Relaxed structures from a DFT study of interstitial Ag at the Te core of the Frank partial of interstitial type in CdTe (F-43m)

They can include metastable forms and reference structures, such as a clean host or a free molecule. Learned potentials proposed many of the starting structures, and made any amorphous part.

The defect in the dipole's cell (AgCd312Te312, charge -1), relaxed in r2SCAN:
625
Lattice="24.1519 -24.6526 0.0031 23.9229 24.6526 -0.1369 0 0 18.5481" pbc="T T T"
Te 22.624 -0.452 -0.056
Cd 41.649 2.275 -0.077
Te 33.547 3.317 -0.066
Cd 35.857 5.052 -0.064
Te 19.869 7.146 -0.051
Te 28.047 7.086 -0.084
Cd 22.59 8.012 -0.069
Cd 30.722 8.103 -0.109
Te 22.673 10.865 -0.091
Cd 17.414 12.196 -0.066
Cd 25.456 -22.224 0.017
Te 25.298 -19.4 -0.017
Cd 27.944 -18.438 0.006
Te 27.936 -15.617 -0.012
Cd 30.639 -14.792 0.016
Cd 22.64 -14.658 -0.018
Te 30.632 -11.966 -0.017
Te 22.634 -11.823 -0.024
Cd 33.399 -11.357 -0.033
Cd 25.305 -10.853 -0.021
Te 33.353 -8.499 -0.031
Te 25.335 -8.012 -0.028
Cd 36.129 -7.95 -0.016
Cd 19.925 -7.153 -0.033
Cd 28.04 -7.117 -0.026
Te 12.241 -5.364 -0.011
Cd 6.746 -5.115 -0.004
Te 36.077 -5.07 0.026
Te 19.945 -4.296 -0.04
Te 28.097 -4.265 -0.026
Cd 14.56 -3.555 0.038
Cd 30.837 -3.432 -0.021
Cd 22.619 -3.31 -0.036
Te 14.34 -0.743 -0.039
Te 30.857 -0.544 0.008
Cd 33.583 0.352 -0.012
Cd 25.34 0.457 -0.033
Te 3.933 1.438 0.04
Te 25.314 3.311 -0.044
Te 17.021 3.353 0.028
Cd 28.034 4.229 -0.049
Cd 19.742 4.26 -0.022
Te 11.85 8.621 -0.009
Cd 14.691 8.779 -0.001
Te 14.638 11.658 -0.034
Cd 16.922 0.34 0.053
Cd 11.803 5.88 0.338
Cd 37.725 1.991 1.055
Cd 40.483 -1.375 2.018
Te 43.102 -2.341 2.122
Te 8.13 1.569 2.108
Cd 15.957 -7.593 2.239
Te 40.229 -5.804 2.187
Cd 42.981 -5.148 2.174
Te 16.046 -4.748 2.178
Cd 8.02 -1.227 2.184
Te 40.318 1.408 2.218
Cd 5.439 2.396 2.241
Cd 45.537 2.397 2.164
Te 12.877 4.217 2.236
Cd 32.139 4.276 2.249
Te 37.395 4.515 2.235
Cd 39.955 5.767 2.153
Te 23.969 7.081 2.248
Te 32.105 7.177 2.21
Cd 26.671 8.012 2.236
Cd 34.563 8.672 2.157
Te 26.723 10.861 2.213
Te 34.688 11.514 2.175
Cd 21.38 11.874 2.233
Cd 29.39 11.874 2.197
Te 21.412 14.711 2.206
Te 29.43 14.723 2.184
Cd 24.103 15.607 2.195
Cd 32.014 15.919 2.18
Cd 16.077 16.032 2.222
Te 24.103 18.438 2.174
Cd 26.757 19.425 2.181
Cd 24.116 23.24 2.159
Te 24.25 -23.242 2.34
Te 21.401 -19.44 2.304
Cd 24.03 -18.425 2.309
Te 16.008 -16.069 2.305
Te 31.941 -15.8 2.312
Te 23.97 -15.597 2.302
Cd 18.601 -14.892 2.294
Cd 26.635 -14.645 2.308
Te 34.681 -12.355 2.311
Te 18.642 -12.058 2.285
Cd 13.294 -11.782 2.311
Te 26.634 -11.812 2.298
Cd 29.34 -10.951 2.3
Cd 21.257 -10.922 2.29
Te 13.434 -8.951 2.32
Te 37.419 -9.042 2.299
Te 21.299 -8.074 2.285
Te 29.361 -8.11 2.293
Cd 32.11 -7.364 2.282
Cd 23.97 -7.079 2.289
Te 8.145 -5.919 2.307
Cd 10.727 -4.723 2.265
Te 32.137 -4.494 2.298
Te 24.015 -4.23 2.281
Cd 18.554 -3.377 2.294
Cd 26.723 -3.32 2.291
Te 2.825 -2.394 2.322
Te 10.712 -1.95 2.279
Te 34.895 -0.878 2.349
Te 18.567 -0.498 2.262
Te 26.751 -0.465 2.287
Cd 29.475 0.431 2.323
Cd 21.242 0.482 2.264
Te 21.175 3.344 2.29
Te 29.442 3.297 2.27
Cd 23.905 4.228 2.277
Cd 15.647 4.603 2.276
Te 5.095 5.21 2.289
Cd 7.783 6.023 2.349
Te 15.855 7.54 2.294
Cd 18.596 8.237 2.27
Te 18.652 11.097 2.252
Cd 13.334 12.743 2.285
Cd 34.92 -3.819 2.361
Cd 10.547 9.464 2.382
Cd 13.165 -0.369 2.502
Cd 37.065 0.028 4.014
Te 39.039 -2.05 4.346
Cd 44.377 -1.415 4.45
Cd 38.905 -4.837 4.508
Te 12.156 1.416 4.519
Te 44.275 1.393 4.464
Cd 9.481 2.198 4.532
Te 41.387 5.079 4.48
Te 35.962 7.905 4.477
Cd 30.726 8.101 4.531
Cd 38.493 9.261 4.492
Te 22.689 10.872 4.549
Te 30.762 10.972 4.518
Cd 25.38 11.804 4.534
Cd 33.298 12.302 4.5
Te 25.428 14.648 4.513
Te 17.368 15.006 4.541
Cd 20.113 15.707 4.522
Cd 28.09 15.652 4.504
Te 20.12 18.526 4.491
Te 28.106 18.491 4.488
Cd 22.803 19.415 4.49
Te 22.849 22.242 4.469
Cd 25.62 -22.24 4.601
Te 25.334 -19.416 4.612
Cd 20.076 -18.517 4.619
Cd 27.984 -18.466 4.615
Te 20 -15.703 4.615
Te 27.943 -15.638 4.614
Cd 30.643 -14.805 4.616
Cd 22.633 -14.652 4.614
Te 14.698 -12.552 4.627
Te 30.63 -11.975 4.613
Te 22.625 -11.818 4.612
Cd 33.383 -11.306 4.618
Cd 17.248 -11.243 4.608
Cd 25.298 -10.849 4.611
Te 9.502 -9.517 4.632
Te 33.347 -8.463 4.612
Te 17.335 -8.398 4.59
Te 25.333 -8.008 4.609
Cd 36.131 -7.945 4.624
Cd 19.919 -7.173 4.606
Cd 28.04 -7.114 4.61
Cd 6.792 -5.031 4.615
Te 19.966 -4.312 4.595
Te 28.095 -4.262 4.613
Cd 14.721 -4.142 4.58
Cd 30.837 -3.435 4.618
Cd 22.637 -3.303 4.601
Te 6.793 -2.205 4.566
Cd 4.112 -1.367 4.62
Te 14.952 -1.313 4.556
Te 30.856 -0.546 4.649
Te 22.651 -0.447 4.588
Cd 33.581 0.35 4.629
Cd 17.209 0.454 4.6
Cd 25.362 0.459 4.608
Te 4.125 1.456 4.582
Cd 41.624 2.28 4.559
Te 25.328 3.314 4.591
Te 33.544 3.315 4.574
Te 16.978 3.385 4.596
Cd 28.046 4.232 4.588
Cd 19.709 4.264 4.594
Te 9.114 5.032 4.6
Cd 35.854 5.05 4.577
Cd 11.966 5.415 4.628
Te 19.884 7.149 4.582
Te 28.05 7.089 4.556
Cd 22.601 8.017 4.569
Te 11.843 8.298 4.616
Cd 14.633 8.75 4.6
Te 14.597 11.625 4.601
Cd 17.376 12.171 4.565
Cd 12.041 -8.181 4.65
Te 12.134 -5.364 4.652
Te 36.078 -5.064 4.666
Ag 10.678 -1.398 4.913
Cd 37.715 1.99 5.694
Cd 13.018 -0.456 6.46
Cd 40.477 -1.375 6.663
Te 40.226 -5.809 6.826
Cd 42.977 -5.15 6.813
Te 43.096 -2.344 6.767
Cd 45.554 2.396 6.753
Cd 39.953 5.769 6.795
Cd 34.564 8.669 6.802
Te 34.688 11.511 6.822
Cd 29.397 11.891 6.835
Te 21.412 14.71 6.84
Te 29.447 14.743 6.823
Cd 24.104 15.607 6.829
Cd 32.029 15.958 6.802
Te 24.111 18.438 6.806
Cd 26.765 19.424 6.797
Cd 24.13 23.24 6.773
Te 24.269 -23.241 6.876
Te 21.402 -19.442 6.93
Cd 24.029 -18.427 6.915
Te 31.945 -15.812 6.915
Te 23.968 -15.598 6.927
Cd 18.599 -14.892 6.934
Cd 26.633 -14.644 6.918
Te 34.682 -12.377 6.916
Te 18.639 -12.057 6.936
Cd 13.299 -11.8 6.949
Te 26.631 -11.811 6.926
Cd 29.337 -10.95 6.923
Cd 21.255 -10.922 6.934
Te 37.416 -9.05 6.937
Te 21.296 -8.073 6.929
Te 29.359 -8.109 6.929
Cd 32.107 -7.36 6.938
Cd 23.968 -7.077 6.927
Te 8.175 -5.87 6.93
Te 16.1 -4.798 6.949
Te 32.136 -4.491 6.941
Te 24.014 -4.227 6.927
Cd 18.595 -3.381 6.913
Cd 26.724 -3.318 6.933
Te 2.842 -2.393 6.921
Cd 8.088 -1.264 6.878
Te 18.625 -0.498 6.912
Te 26.749 -0.462 6.939
Cd 21.296 0.491 6.922
Te 40.31 1.407 6.86
Cd 5.415 2.393 6.923
Te 21.189 3.35 6.897
Te 29.442 3.298 6.912
Cd 23.918 4.237 6.904
Cd 32.14 4.276 6.891
Te 37.394 4.514 6.876
Cd 15.637 4.589 6.893
Te 5.109 5.209 6.93
Cd 7.803 6.01 6.866
Te 23.974 7.089 6.891
Te 32.105 7.177 6.852
Te 15.853 7.525 6.903
Cd 26.677 8.021 6.875
Cd 18.594 8.232 6.89
Cd 10.558 9.437 6.869
Te 26.731 10.871 6.854
Te 18.649 11.092 6.88
Cd 21.377 11.873 6.862
Cd 13.332 12.735 6.924
Cd 16.074 16.027 6.858
Te 16.005 -16.067 6.954
Te 13.446 -8.969 6.962
Cd 15.983 -7.643 6.96
Cd 10.74 -4.605 6.981
Cd 34.92 -3.816 7.001
Te 34.898 -0.875 6.991
Cd 29.473 0.432 6.964
Te 8.11 1.543 6.966
Te 12.88 4.151 6.986
Te 10.747 -1.868 7.595
Cd 37.06 0.032 8.671
Te 14.669 -0.925 8.835
Te 39.029 -2.055 8.986
Cd 11.874 5.779 8.951
Cd 38.901 -4.843 9.146
Cd 44.397 -1.417 9.081
Te 44.31 1.393 9.072
Te 41.397 5.075 9.112
Te 35.966 7.905 9.122
Cd 38.49 9.274 9.141
Cd 33.296 12.327 9.138
Cd 28.081 15.637 9.142
Te 20.132 18.532 9.127
Te 28.08 18.474 9.123
Cd 22.816 19.423 9.123
Te 22.875 22.251 9.096
Cd 25.483 -22.233 9.202
Te 25.303 -19.407 9.237
Cd 20.083 -18.513 9.25
Cd 27.945 -18.441 9.215
Te 27.935 -15.62 9.235
Cd 30.639 -14.798 9.205
Cd 22.636 -14.656 9.244
Te 30.63 -11.972 9.237
Cd 33.397 -11.36 9.248
Cd 25.3 -10.85 9.243
Te 33.35 -8.503 9.247
Te 25.33 -8.008 9.247
Cd 28.036 -7.114 9.246
Cd 6.771 -5.089 9.248
Cd 14.636 -3.816 9.157
Te 6.743 -2.27 9.182
Cd 17.184 0.448 9.188
Te 3.966 1.43 9.163
Cd 41.658 2.277 9.177
Te 25.318 3.315 9.232
Te 33.546 3.316 9.215
Te 17.048 3.381 9.18
Cd 28.038 4.234 9.227
Cd 19.784 4.275 9.217
Cd 35.858 5.048 9.221
Te 28.05 7.091 9.195
Te 19.874 7.155 9.218
Cd 22.596 8.021 9.209
Cd 30.725 8.109 9.17
Te 11.854 8.539 9.246
Cd 14.687 8.758 9.201
Te 22.677 10.872 9.187
Te 30.765 10.982 9.155
Te 14.629 11.636 9.238
Cd 25.371 11.799 9.173
Cd 17.404 12.184 9.198
Te 25.418 14.642 9.151
Te 17.378 15.016 9.178
Cd 20.124 15.713 9.159
Te 20.001 -15.699 9.255
Te 14.687 -12.539 9.284
Te 22.628 -11.821 9.25
Cd 17.253 -11.271 9.274
Te 9.499 -9.488 9.265
Te 17.365 -8.425 9.288
Cd 12.061 -8.202 9.289
Cd 36.126 -7.954 9.26
Cd 19.933 -7.162 9.255
Te 12.207 -5.372 9.29
Te 36.074 -5.074 9.302
Te 19.963 -4.301 9.251
Te 28.093 -4.262 9.253
Cd 30.834 -3.43 9.258
Cd 22.638 -3.306 9.251
Cd 4.08 -1.388 9.253
Te 30.854 -0.543 9.291
Te 22.641 -0.448 9.264
Cd 33.579 0.352 9.27
Cd 25.356 0.462 9.262
Te 9.09 5.232 9.262
Cd 9.201 2.463 9.416
Cd 37.738 1.983 10.353
Te 11.82 2.032 10.966
Cd 40.483 -1.375 11.29
Cd 13.444 -0.455 11.251
Cd 42.978 -5.151 11.446
Te 43.103 -2.344 11.393
Cd 45.53 2.389 11.397
Te 12.982 4.532 11.406
Cd 39.966 5.763 11.429
Cd 34.563 8.687 11.438
Cd 32.038 15.98 11.449
Te 24.105 18.433 11.445
Cd 26.762 19.417 11.444
Cd 24.135 23.238 11.419
Te 24.245 -23.243 11.53
Cd 26.63 -14.641 11.55
Te 40.228 -5.815 11.462
Te 15.996 -4.652 11.514
Cd 7.99 -1.333 11.507
Te 40.346 1.409 11.485
Te 7.697 1.454 11.544
Cd 5.064 2.435 11.536
Te 29.44 3.299 11.549
Cd 23.903 4.225 11.55
Cd 32.138 4.281 11.528
Cd 15.919 4.535 11.526
Te 37.404 4.514 11.515
Cd 7.698 6.121 11.536
Te 23.965 7.079 11.528
Te 32.107 7.184 11.489
Te 15.797 7.469 11.549
Cd 26.669 8.018 11.512
Cd 18.567 8.199 11.534
Te 26.73 10.868 11.49
Te 18.623 11.06 11.523
Te 34.69 11.533 11.457
Cd 21.355 11.854 11.505
Cd 29.396 11.897 11.473
Te 21.4 14.694 11.48
Te 29.455 14.75 11.459
Cd 24.092 15.599 11.469
Cd 16.07 16.021 11.496
Te 21.396 -19.448 11.565
Te 29.183 -19.406 11.557
Cd 24.019 -18.425 11.556
Te 16.018 -16.073 11.587
Te 31.905 -15.733 11.561
Te 23.968 -15.598 11.562
Cd 18.609 -14.891 11.584
Te 34.682 -12.403 11.577
Te 18.649 -12.056 11.6
Cd 13.294 -11.753 11.606
Te 26.633 -11.809 11.559
Cd 29.338 -10.951 11.553
Cd 21.264 -10.92 11.572
Te 37.414 -9.062 11.572
Te 13.434 -8.915 11.632
Te 21.302 -8.072 11.578
Te 29.361 -8.11 11.56
Cd 15.941 -7.511 11.556
Cd 32.11 -7.364 11.558
Cd 23.974 -7.08 11.571
Te 8.195 -5.841 11.568
Cd 10.778 -4.588 11.583
Te 32.138 -4.495 11.573
Te 24.012 -4.23 11.574
Cd 34.92 -3.82 11.637
Cd 18.557 -3.379 11.561
Cd 26.722 -3.321 11.574
Te 2.849 -2.398 11.577
Te 10.805 -1.734 11.634
Te 34.898 -0.88 11.627
Te 18.492 -0.49 11.56
Te 26.744 -0.465 11.586
Cd 29.468 0.434 11.607
Cd 21.199 0.473 11.563
Te 21.165 3.339 11.556
Cd 10.537 9.405 11.618
Cd 13.328 12.723 11.554
Cd 37.063 0.028 13.3
Te 39.042 -2.049 13.62
Cd 44.384 -1.413 13.714
Te 44.31 1.396 13.729
Te 22.858 22.245 13.727
Cd 38.907 -4.836 13.78
Te 14.506 -0.955 13.788
Cd 41.655 2.274 13.825
Te 33.549 3.319 13.848
Te 41.398 5.073 13.754
Te 28.047 7.088 13.83
Te 35.969 7.912 13.751
Cd 22.584 8.009 13.844
Cd 30.722 8.111 13.805
Cd 38.5 9.271 13.767
Te 22.673 10.862 13.822
Te 30.766 10.986 13.791
Cd 25.368 11.794 13.807
Cd 17.356 12.144 13.84
Cd 33.296 12.341 13.772
Te 25.418 14.638 13.786
Te 17.356 14.981 13.814
Cd 28.082 15.634 13.778
Cd 20.099 15.696 13.795
Te 20.118 18.517 13.762
Te 28.089 18.472 13.762
Cd 22.801 19.414 13.759
Cd 25.419 -22.237 13.881
Te 25.283 -19.409 13.884
Cd 20.087 -18.527 13.891
Cd 27.92 -18.43 13.884
Te 20.018 -15.714 13.891
Te 27.91 -15.61 13.882
Cd 30.599 -14.765 13.876
Cd 22.648 -14.656 13.887
Te 14.71 -12.539 13.904
Te 30.626 -11.944 13.88
Te 22.639 -11.823 13.888
Cd 33.392 -11.322 13.878
Cd 17.239 -11.181 13.899
Cd 25.311 -10.856 13.885
Te 9.504 -9.47 13.907
Te 33.352 -8.476 13.88
Te 17.307 -8.329 13.903
Cd 12.023 -8.08 13.934
Te 25.342 -8.015 13.884
Cd 36.133 -7.95 13.896
Cd 19.911 -7.154 13.888
Cd 28.048 -7.121 13.884
Cd 6.784 -5.099 13.9
Te 36.081 -5.069 13.938
Te 19.931 -4.291 13.89
Te 28.099 -4.268 13.889
Cd 14.638 -3.803 13.852
Cd 30.839 -3.435 13.892
Cd 22.612 -3.305 13.886
Te 6.793 -2.277 13.879
Cd 4.122 -1.394 13.894
Te 30.858 -0.547 13.925
Te 22.591 -0.447 13.891
Cd 17.064 0.383 13.902
Cd 33.581 0.354 13.902
Cd 25.316 0.454 13.893
Te 3.897 1.423 13.881
Cd 8.821 2.318 13.934
Te 25.311 3.308 13.87
Te 16.994 3.356 13.905
Cd 28.033 4.23 13.864
Cd 19.75 4.257 13.882
Te 8.889 5.137 13.88
Cd 35.861 5.055 13.852
Cd 11.685 5.354 13.899
Te 19.854 7.139 13.859
Te 11.813 8.241 13.885
Cd 14.61 8.706 13.878
Te 14.578 11.577 13.874
Te 12.12 -5.241 13.969
Te 11.614 1.884 14.079
Cd 11.483 -0.983 14.244
Cd 37.74 1.987 14.974
Cd 40.488 -1.375 15.932
Te 43.108 -2.341 16.035
Cd 24.116 23.24 16.043
Te 40.23 -5.811 16.096
Cd 42.981 -5.148 16.084
Te 40.338 1.409 16.129
Cd 45.524 2.389 16.063
Te 37.403 4.514 16.147
Cd 39.964 5.766 16.068
Te 32.107 7.182 16.12
Cd 26.665 8.013 16.146
Cd 34.563 8.685 16.068
Cd 10.533 9.417 16.146
Te 26.727 10.863 16.124
Te 34.692 11.53 16.083
Cd 21.361 11.858 16.139
Cd 29.393 11.89 16.109
Te 21.4 14.697 16.111
Te 29.449 14.743 16.097
Cd 24.091 15.6 16.101
Cd 16.074 16.025 16.13
Cd 32.032 15.971 16.094
Te 24.098 18.432 16.078
Cd 26.755 19.413 16.078
Te 24.237 -23.241 16.228
Te 21.394 -19.448 16.214
Te 29.185 -19.394 16.21
Cd 24.017 -18.423 16.21
Te 16.016 -16.07 16.222
Te 31.901 -15.711 16.2
Te 23.97 -15.597 16.211
Cd 18.609 -14.893 16.2
Cd 26.634 -14.642 16.218
Te 34.684 -12.39 16.182
Te 18.652 -12.058 16.191
Cd 13.297 -11.758 16.206
Te 26.636 -11.81 16.208
Cd 29.342 -10.953 16.211
Cd 21.266 -10.919 16.205
Te 37.417 -9.056 16.207
Te 13.452 -8.922 16.208
Te 21.302 -8.072 16.198
Te 29.364 -8.112 16.206
Cd 15.923 -7.436 16.226
Cd 32.113 -7.365 16.205
Cd 23.974 -7.082 16.198
Te 8.184 -5.855 16.23
Te 15.939 -4.581 16.249
Te 32.14 -4.495 16.212
Te 24.012 -4.232 16.196
Cd 18.519 -3.367 16.203
Cd 26.721 -3.324 16.204
Te 2.825 -2.403 16.189
Cd 8.064 -1.408 16.247
Te 18.445 -0.486 16.246
Te 26.743 -0.468 16.202
Cd 29.468 0.432 16.234
Cd 21.152 0.463 16.204
Cd 5.059 2.449 16.228
Te 21.158 3.331 16.2
Te 29.439 3.297 16.183
Cd 23.894 4.22 16.186
Cd 32.137 4.279 16.16
Cd 7.7 6.146 16.217
Te 23.961 7.074 16.16
Te 15.811 7.501 16.204
Cd 18.579 8.213 16.184
Te 18.629 11.071 16.158
Cd 13.332 12.729 16.201
Cd 10.712 -4.484 16.329
Cd 34.922 -3.82 16.271
Te 34.898 -0.879 16.258
Te 7.651 1.401 16.257
Cd 15.868 4.561 16.279
Te 12.946 4.668 16.441
Te 10.772 -1.702 16.769
Te 12.007 2.096 16.975
Cd 37.064 0.03 17.926
Cd 9.344 2.493 18.202
Te 39.036 -2.052 18.255
Cd 38.904 -4.84 18.416
Cd 44.396 -1.415 18.358
Te 44.303 1.394 18.389
Te 41.397 5.073 18.393
Te 35.965 7.909 18.383
Cd 38.491 9.278 18.398
Te 30.764 10.975 18.425
Cd 25.366 11.79 18.441
Cd 33.297 12.319 18.405
Te 25.407 14.632 18.421
Cd 28.069 15.624 18.412
Cd 20.129 15.719 18.433
Te 20.132 18.537 18.4
Te 28.054 18.457 18.404
Cd 22.816 19.425 18.4
Te 22.874 22.253 18.375
Cd 20.083 -18.516 18.535
Te 20.005 -15.703 18.525
Te 14.687 -12.535 18.53
Cd 17.246 -11.25 18.505
Te 9.503 -9.499 18.543
Te 17.352 -8.404 18.475
Cd 12.056 -8.182 18.534
Te 6.659 -2.305 18.527
Cd 4.022 -1.378 18.526
Te 9.058 5.254 18.501
Te 17.383 15.027 18.451
